Computed values

1. AlN, Ag replacing Al, q = +1, 3 unpaired spins: PBEsol (remark: from a small supercell, whose images affect the defect strongly) distance from Ag to N (the 3 nearest N) 2.10 Å, stretching force constant between Ag and N (the 3 nearest N) 6.0 eV/Å², distance from Ag to N (the 4th nearest N) 2.12 Å, stretching force constant between Ag and N (the 4th nearest N) 5.3 eV/Å²
2. amorphous In₂O₃, O atom (bonded to 4 In; 2.43 Å from the defect) at an O vacancy holding two H (charge 0; as two H on metals; the missing O was bonded to 4 In; nearest metals In at 2.0 Å, In at 2.2 Å, In at 2.3 Å, In at 2.4 Å and In at 3.3 Å): r2SCAN (remark: not checked against measurements; a learned potential made the glass; with the core hole its sign may differ) initial-state O 1s binding-energy shift (relative to its element's mean in the defect-free film) 0.65 eV, initial-state O 1s binding-energy shift (relative to the same atom without the defect) 0.06 eV
3. isolated Al adatom on Rh(111) under 3% biaxial tensile strain: PBEsol distance to the nearest Rh atom (at its lowest site) 2.39 Å, height above the clean surface's outermost atom (at its lowest site) 1.70 Å, Bader charge (at its lowest site) 1.25 e, magnitude of its Hirshfeld spin moment (at its lowest site) 0.00 μB, energy in the hcp hollow less that in the fcc hollow -0.150 eV
4. GaN, Ca replacing Ga paired with the Ga vacancy, net magnetization 1 μB (q = +1), 0 μB (q = 0): HSE06 (remark: the same atoms are lower as another defect; such barriers missed their lab check, and real ones can be far lower) classical capture barrier from the configuration-coordinate curves (electron capture at charge +1) 0.94 eV, Marcus capture barrier (electron capture at charge +1) 1.10 eV
5. dissociation step Al(CH₂CHCH₂)(N(CH₃)₂)(ad) → Al(CH₂CHCH₂)(ad) + N(CH₃)₂(ad) on the Al-terminated NiAl(100) slab: optB88-vdW//rev-vdW-DF2 (remark: this method puts whole depositions too far uphill) reaction energy (each species adsorbed separately) 0.02 eV
6. monoclinic ZrO2 (P21/c), La on Zr's site next to a vacancy of O, charge +2, spin 1/2, on the O site with 3 Zr at a mean 2.09 Å, about C1 symmetry, nucleus: O with 3 Zr at 2.15 to 2.62 Å and 1 O at 2.43 Å, with the most spin: HSE06 principal ¹⁷O hyperfine value (smallest in size) 65.8 MHz, principal ¹⁷O hyperfine value (middle in size) 68.6 MHz, principal ¹⁷O hyperfine value (largest in size) -281 MHz, core-polarization part of the isotropic ¹⁷O hyperfine coupling 100 MHz
7. adsorbed Ni monomer on compressively strained Ir(111) (3%, biaxial): transition-state theory on RPBE with r2SCAN+rVV10's prefactor (remark: not checked against measurements) rate per path of hopping in the easiest direction (25 °C) 1.5e+09 s⁻¹, rate per path of hopping in the easiest direction (100 °C) 6.7e+09 s⁻¹, rate per path of hopping in the easiest direction (250 °C) 3.8e+10 s⁻¹, rate per path of hopping in the easiest direction (400 °C) 9.9e+10 s⁻¹
8. N_O-H complex near the a-HfO₂/a-In₂O₃ interface, z = 0.6 Å into amorphous In₂O₃, with z = 0 at interface 1: HSE06 (remark: one site in one model; includes a wider rearrangement of the stack; a lower state of another sort isn't counted; the passivant doesn't stay bonded at the defect; an unsure charge correction; its depth differs with its charge; not checked against measurements) binding energy (positive if bound) relative to interstitial H 4.9 Å into the amorphous In2O3 (Fermi level at the VBM of amorphous In2O3) -0.44 eV, binding energy (positive if bound) relative to interstitial H 4.9 Å into the amorphous In2O3 (Fermi level at mid-gap of amorphous In2O3) -0.44 eV
9. H-covered Ge(110) with one adatom bound to each topmost Ge, etch step (*Ge)(*GeH)2Ge• + NF3(g) → (*Ge)(*GeH)2GeF + NF2(g) (the dangling bond taking F from NF3), 1.36 nm² slab model: r2SCAN+rVV10 (remark: this method missed its lab check on barriers; semilocal DFT tends to lower or remove radicals' barriers) activation barrier (from the adsorbed state) 0.13 eV, transition-state energy (relative to the separated reactants) -0.02 eV, reverse barrier (from the adsorbed products) 2.45 eV, overall barrier (largest rise from any state to a later one, desorption included) 0.15 eV
10. C–H activation step 1,3-CHD(ad) → c-CH₂CHCHCHCHCH(ad) + H(ad) on copper (111), chd: 1,3-cyclohexadiene: harmonic transition-state theory on optB88-vdW//rev-vdW-DF2 (remark: the same calculation in rev-vdW-DF2 missed its lab check on barriers) log10 of the forward rate constant in s⁻¹ (200 °C) 4.9, log10 of the forward rate constant in s⁻¹ (300 °C) 6.2, log10 of the forward rate constant in s⁻¹ (400 °C) 7.2, log10 of the backward rate constant in s⁻¹ (300 °C, per site at unit coverages) 7.4, log10 of the reaction probability per collision from the gas (300 °C) -3.8
11. α-Al2O3 (R-3c), Hf on Al's site next to Zn on Al's site, charge +1, spin 1/2, about C1 symmetry, nucleus: Hf with 6 O at 1.99 to 2.09 Å, part of the defect, 3.98 Å from the atom with the most spin: DD-PBE0 on HSE06 geometries (remark: HSE06, which gave the structure, may spread the hole too far; the isotropic part lacks core polarization) isotropic ¹⁷⁷Hf hyperfine coupling a -3.27 MHz, axial ¹⁷⁷Hf hyperfine coupling b (A∥ = a + 2b) 0.09 MHz
12. clean (100)-oriented TiN surface, N atom (in C6H14N; bonded to 2 C, and to Ti of the surface) of the adsorbed product of the step SiH3* → SiH2* + H* (earlier: SiH3(NiPr2) dissociates at its bond to NiPr2), areal coverage of 0.86 per square nanometer: r2SCAN+rVV10 (remark: the product may have lower forms) bond length N-C 1.47 Å, bond length N-Ti (to the surface) 1.94 Å, height above the adsorbate-free surface's top heavy atom 2.2 Å
13. 3C-SiC, Co replacing Si, 3C polytype, charge -2, spin 3/2, about Td symmetry, nucleus: Co with 4 C at 2.02 Å, part of the defect and with the most spin: HSE06 (remark: transition-metal guests' couplings missed their lab check; the orbital term is left out, and may be large) principal ⁵⁹Co hyperfine value (smallest in size) -82.4 MHz, principal ⁵⁹Co hyperfine value (middle in size) -82.4 MHz, principal ⁵⁹Co hyperfine value (largest in size) -82.4 MHz, core-polarization part of the isotropic ⁵⁹Co hyperfine coupling -194 MHz
14. InP (F-43m), C on In's site at the In core of the 90° Shockley partial, Burgers vector 1/6⟨112⟩, line along ⟨110⟩, glide plane (111), core structure: glide set, with the double-period reconstruction, one defect per 16.7 Å of line: r2SCAN (remark: this method missed its lab check in Si; the core shifts or is rebuilt, so it depends on the defects' spacing) binding energy to the dislocation (positive if they attract, charge 0) 1.51 eV
15. perovskite phase of LaLuO₃, (111)-oriented film under +2% biaxial strain, space group P21/c, pseudocubic setting with a ≤ b ≤ c: PBEsol on r2SCAN+rVV10 geometries (remark: this method missed its lab check) optical permittivity along a 4.69, optical permittivity along b 4.69, optical permittivity along c 4.51
16. amorphous In-Ga-Zn-O (In:Ga:Zn = 5:1:3), O atom (bonded to 3 In and 1 Ga at 1.99 to 2.30 Å), pristine structure from quench run 6: r2SCAN with semicore states (remark: such values missed their lab check; a learned potential made the glass) quadrupole coupling C_Q of ¹⁷O -1.13 MHz
17. N_O-H complex near the a-Al₂O₃/a-InGa₃Zn₂O₈ interface, z = 6.3 Å into amorphous InGa₃Zn₂O₈, with z = 0 at interface 1: HSE06 (remark: one site in one model; a metastable level; the glass itself may hold the carrier; includes a wider rearrangement of the stack; an unsure charge correction; this method missed its lab check) transition level above valence band of amorphous InGa3Zn2O8 (+3/+2) 2.27 eV
18. near-interface oxygen interstitial in a-SiO₂/ML-MoS₂, 7.8 Å into amorphous SiO₂ from interface 2, bonded to 1 O + 1 Si at charge 0 and to 2 Si at charge -2: TASK (remark: one site in one model; a metastable level in HSE06; the same calculation in HSE06 missed its lab check) transition level above valence band of monolayer MoS2 (0/-1) 1.24 eV, transition level above valence band of monolayer MoS2 (-1/-2) 0.37 eV
19. amorphous In-Ga-Zn oxide (In:Ga:Zn = 3:1:2), metal atom (of those within 4 Å) whose 1s level changes most at an O vacancy (charge +2): HSE06 ΔSCF on r2SCAN geometries (remark: not checked against measurements; a learned potential made the glass; without the cell's charged background, about 0.2 eV higher per unit of positive charge; some sites include a lasting rearrangement of the glass) core-level Zn 2p binding-energy shift (relative to its element's mean in the defect-free film, mean over 12 sites where that is Zn) 0.53 eV, core-level Zn 2p binding-energy shift (relative to its element's mean in the defect-free film, lowest of 12 sites where that is Zn) -0.15 eV, core-level Zn 2p binding-energy shift (relative to its element's mean in the defect-free film, highest of 12 sites where that is Zn) 1.01 eV, core-level Zn 2p binding-energy shift (relative to its element's mean in the defect-free film, mean over the 6 sites where it's bonded to 4 O) 0.45 eV
20. monoclinic HfO₂ (P2₁/c, no. 14), In replacing Hf paired with Mg replacing Hf, lowest formation energy configuration for each q: HSE06 (remark: not checked against measurements) relaxation volume (charge -1, Fermi level at the valence band top) 2.3 Å³, relaxation volume (charge -1, Fermi level at the conduction band bottom) 2.2 Å³, slope of the formation energy with tensile biaxial strain in the (001) plane (charge -1, Fermi level at the valence band top) -61 meV/%, slope of the formation energy with tensile strain under uniaxial stress along [100] (charge -1, Fermi level at the valence band top) -80 meV/%
21. clean GaAs(110) surface, reaction Si2H6(g) → SiH3* + SiH3* (dissociative adsorption; SiH3 goes to the Ga atom and SiH3 to the As atom) at two bonded surface atoms (bare Ga and bare As), lateral cell area of 1.35 nm²: HSE06-D3(BJ)//r2SCAN+rVV10 (remark: not checked against measurements) adsorption energy before reaction (negative if bound) -0.62 eV, reaction energy (from the separated reactants to the product) -1.31 eV
22. exchange reaction BBr₂CH₂CH₃(g) + Zn(C₂H₅)₂(g) → BBr(CH₂CH₃)₂(g) + Zn(C₂H₅)Br(g): PW6B95-D3(BJ)//ωB97X-D3(BJ) (remark: not checked against measurements) reaction enthalpy at 298 K -121.3 kJ/mol
23. hexagonal La2O3 (P-3m1), Si on La's site next to interstitial O, charge 0, spin 1/2, about C1 symmetry, nucleus: Si with 4 O at 1.65 to 1.66 Å, part of the defect, 3.07 Å from the atom with the most spin: HSE06 (remark: this charge is never the stable one; the isotropic part lacks core polarization) principal ²⁹Si hyperfine value (smallest in size) 15.5 MHz, principal ²⁹Si hyperfine value (middle in size) 16.7 MHz, principal ²⁹Si hyperfine value (largest in size) 17.6 MHz
24. reaction Al(CH3CH(CH2)CH3)2(Cp)* → Al(CH3CH(CH2)CH3)(Cp)* + CH3CH(CH2)CH3* on Al/Cu-terminated θ-CuAl2(101): harmonic transition-state theory on optB88-vdW//rev-vdW-DF2 (remark: the same calculation in rev-vdW-DF2 missed its lab check on barriers) log10 of the forward rate constant in s⁻¹ (200 °C) 7.5, log10 of the forward rate constant in s⁻¹ (300 °C) 8.3, log10 of the forward rate constant in s⁻¹ (400 °C) 8.9, log10 of the backward rate constant in s⁻¹ (300 °C, per site at unit coverages) 7.0, log10 of the reaction probability per collision from the gas (300 °C) 0.0
25. amorphous ternary oxide containing gallium and zinc in a mole ratio of 2 to 1, Zn atom (bonded to 4 O; 1.88 Å from the defect) at an O vacancy (charge +2; the missing O was bonded to 2 Ga and 1 Zn; nearest metals Zn at 1.9 Å, Ga at 2.5 Å, Ga at 2.8 Å, Ga at 2.8 Å and Ga at 3.2 Å): r2SCAN (remark: such values missed their lab check; a learned potential made the glass) quadrupole coupling C_Q of ⁶⁷Zn 8.0 MHz, field-gradient asymmetry η 0.42
26. H/Si₀.₅Ge₀.₅(001)-(2×1) (covered except at the reacting site), band of the symmetric Ge-H stretch of GeH3 bonded to Si (2 modes per cell) at the reacting site after the step Ge2H6(g) → GeH3* + GeH3* (at the two atoms of one dimer (bare Si and bare Si)), A_cell = 2.5 nm²: r2SCAN+rVV10 (remark: the product may have lower forms) mean length of the stretching bonds 1.531 Å, Cartesian force constant between the bond's two atoms (along the bond) 15.6 eV/Å²
27. rutile TiO₂, clean (110) surface, ordered monolayer of the amine C6H7N (R-NH2 → RNH2*, R = phenyl), 2.61 molecules/nm², 1 per cell: BEEF-vdW on rev-vdW-DF2 geometries (remark: this kind of calculation missed its lab check; sensitive to the slab's thickness; such changes were mostly too negative) change in work function on coating (the step in the vacuum level, with no band bending) -1.41 eV
28. amorphous ternary oxide containing gallium and zinc in a mole ratio of 1 to 5, Zn atom (bonded to 4 O; 2.81 Å from the defect) at interstitial H (charge -1; as a hydroxyl; nearest metals Zn at 2.2 Å, Zn at 2.4 Å, Zn at 2.4 Å, Zn at 2.4 Å and Zn at 2.8 Å): HSE06 on r2SCAN geometries (remark: such values missed their lab check; a learned potential made the glass; it may ionize in a larger cell; metals trap two of the electrons, and in HSE06 such forms are almost never as stable as charge +1; includes a lasting rearrangement of the glass) quadrupole coupling C_Q of ⁶⁷Zn -13.4 MHz
29. bulk GaF₃ crystal (R-3c), etch reaction GaF3(s) + 2 N2H4(g) → GaF3(N2H4)2(g): r2SCAN+rVV10 overall reaction energy per atom removed -0.03 eV
30. amorphous In-Ga-Zn-O (In:Ga:Zn = 1:3:6), O atom (bonded to 1 In and 3 Zn at 1.95 to 2.16 Å), pristine structure from quench run 5: r2SCAN with semicore states (remark: such values missed their lab check; a learned potential made the glass) quadrupole coupling C_Q of ¹⁷O 2.07 MHz
31. VN (Fm3̄m, no. 225), under [100] uniaxial tensile stress: r2SCAN (remark: in r2SCAN the structure is unstable, or nearly so, even before it's strained; run without spin, though a magnetic state lies lower at the highest stress) strain energy (at 1% tensile strain) 1.5 meV/atom, strain energy (at 2.5% tensile strain) 8.8 meV/atom, strain energy (at 5% tensile strain) 31.5 meV/atom, strain energy (at 7.5% tensile strain) 63.8 meV/atom, strain energy (at 10% tensile strain) 101.9 meV/atom, strain energy (at 12.5% tensile strain) 143.2 meV/atom
32. MgO, interstitial O, charge 0, D3d symmetry, local vibrational mode: the only one, mainly a stretch of O-O: r2SCAN (remark: its lab check passed, but had no case like this) harmonic wavenumber 1107 cm-1, harmonic wavenumber (¹⁸O in place of ¹⁶O at the defect's O) 1076 cm-1, harmonic wavenumber (¹⁸O in place of ¹⁶O at an O 1.42 Å from the defect's O) 1076 cm-1